PET-OMat-S (machine-learned potential) gives H_{i}^{0} in IrCu in #187 (36-atom cell, Cu-rich) a formation energy of 0.31 eV. AM05 predicts that a (0001)-oriented surface of corundum-type V2O3 (4.8 Å film) has a magnetic moment of 0.79 μB/atom. vdW-DF2 predicts that V_{Ge}^{0} (site 1 of 8) in ordered Si0.5Ge0.5 in #6 (32-atom cell, Si-rich) (remark: doubtful: it includes the strain energy of another functional's geometry) has a formation energy of 1.87 eV. revPBE gives a neutral Mo-on-Ti antisite in TiMoS4 in P-6m2 (24-atom cell, from the pure elements) (remark: doubtful: it includes the strain energy of another functional's geometry) a formation energy of 1.34 eV. SevenNet-l3i5 (machine-learned potential) predicts that N_{C} (site 1 of 5) in SiC in #156 (1 in 20) has a substitution energy of -0.98 eV. DFT (r2SCAN) predicts that Zr_{Ti} (site 4 of 4) in Ti7CN6 in #166 (14.3% Zr) has a density of states within about 0.4 eV of the Fermi level of 0.370 states/eV per atom. DFT (PBEsol) gives a (11-20)-oriented surface of ordered ZnS0.25Se0.75 in #160 (3.9 Å film) an ionization potential of 5.86 eV. PBE+D3(BJ) gives ordered InTe0.5Se0.5 in #8 a mean spacing of the layers of 8.566 Å. DFT (PBE) gives the (100) surface of NaNO2 in Imm2 (8.9 Å film) an ionization potential of 5.41 eV. DFT (PBE) gives a (010)-oriented surface of Ag4GeCS6 in #8 (17.7 Å film) a mean distance to the nearest neighbour of 2.134 Å, a distance between the film's outermost nuclei of 15.63 Å and a shortest distance between two atoms of 1.708 Å. DFT (PBEsol) gives a (100)-oriented surface of NaInSeTe in #12 (12.0 Å film) an electron affinity of 4.12 eV. PBE+D3(BJ) predicts that a neutral S-on-Se antisite (next to 3 W) in NbWS2Se2 in P3m1 (24-atom cell) has a mean outward shift of the defect site's first shell of neighbours of -0.025 Å and a largest shift of a host atom of 0.025 Å.